Computed values

When the copper–vacancy complex (Cu_Zn–V_O) in zinc oxide (ZnO) (charge 0, spin 1/2, about Cs symmetry, nucleus: Zn with 3 O at 2.01 Å, 3.03 Å from the atom with the most spin, mean of 2 alike) is calculated with DD-PBE0 on HSE06 geometries (remark: this charge is never the stable one; the isotropic part lacks core polarization), the ⁶⁷Zn Fermi contact parameter a is -3.44 MHz and the Zn-67 anisotropic HFCC A_dip (A∥ = A_iso + 2A_dip) is 0.15 MHz.